According to r2SCAN+rVV10, atomic H adsorbed on bare C54-TiSi2(001) (coverage of 0.64 × 10¹⁴ cm⁻²) (remark: not checked against measurements; the thin slab distorts; the surface is metastable, as it has a lower form) has an energy of adsorption, negative when adsorption is favorable of -2.59 eV and an adsorption energy using one-half the total energy of free H2 as the zero of -0.25 eV.
At the r2SCAN+rVV10 level, polar orthorhombic (Pca21) ZrO2 with Ca on 3.12% of the cation sites and compensating vacancies on 1.56% of the O sites ((111)-oriented film at -1% epitaxial strain, biaxial, one Zr31CaO63 special quasirandom structure, uniform switching through the t-phase) (remark: not checked against measurements) shows a transition-state energy for polarization switching, relative to the initial polar state of 34.7 meV per formula unit, an energy difference between the reversed and initial states at fixed dopant positions of 17.3 meV per formula unit, a spontaneous polarization P_s (half the switched charge along c) of 50.4 μC/cm2 and a spontaneous polarization along the film normal of 29.7 μC/cm2.
According to hybrid DFT (HSE06), Ga on Zn's site next to a vacancy of O in InGaZnO4 (P2/m) (with its cations ordered, on the O site with 3 In + 1 Zn neighbours at a mean 2.12 Å, net spin 1 μB at charge +2 and 0 μB at charge +1, in a metastable form at charge +1) (remark: one charge is never the lowest (negative U); the pair isn't bound at some charges) has a (+/2+) thermodynamic transition level above the valence band edge of 2.09 eV and a (+/2+) thermodynamic transition level below the conduction band edge of 0.93 eV.
According to B2GP-PLYP-D3(BJ)//ωB97X-D3(BJ), the gas-phase dissociative electron attachment e⁻ + RuOF4 → RuOF3 + F⁻ (remark: not checked against measurements) has a thermochemical onset at 0 K of -0.23 eV.
According to PBEsol with spin–orbit coupling + Landauer transport, the bcc W Σ3[1-10](552)/(112) ATGB (remark: the same calculation in r2SCAN missed its lab check) has an AR of 1.60 fΩ m², a mean electron reflection probability for incidence from the (552) grain of 55.2 %, a mean electron reflection probability for incidence from the (112) grain of 55.7 % and an area-normalised Landauer conductance, G/A of 0.3466 ×10¹⁵ S/m².
At the rev-vdW-DF2 on r2SCAN+rVV10 geometries level, one CO molecule in PSG with a cation fraction P/(P + Si) of 1/9 (model Si32P4O74) (diffusion bottleneck in a single cell, its center 2.24 Å from the closest atom of the guest-free glass, closest contact d(C–O) = 2.58 Å) (remark: not checked against measurements; the glass is a bond-switching model; what the saddle joins is unconfirmed; the top is approximate, as no saddle converged) shows an activation energy for permeation, from the gas phase to the top of the easiest path through the glass of 0.85 eV and an E_a for diffusion (highest transition state on the easiest route through the glass vs. the most stable site) of 1.10 eV.
At the rev-vdW-DF2 level, substitutional B at a top-layer Si site of the Si-terminated CoSi2(111) surface (remark: this method missed its lab check on pure metals; the thin clean slab is slightly more stable with its upper planes slid; reference state: a whole plane shifted sideways, so it may depend on the slab's size) shows an energy change on moving the impurity to this site from an equivalent site 6.1 Å below the surface of -0.16 eV.
At the DFT (r2SCAN) level, Ti at the coincidence interface of Cu(111) with bcc Ta(110) (substitutional Cu site, distance to interface 3.2 Å, area per solute atom 0.78 nm², surface unit cell ratio 14:10, rotation angle 10.2°, Ta strain 3.1% and -2.7%) (remark: not checked against measurements; an idealized interface, with no sites tried inside the Ta) shows an E_seg relative to a substitutional site in bulk Cu (negative if bound) of -0.24 eV.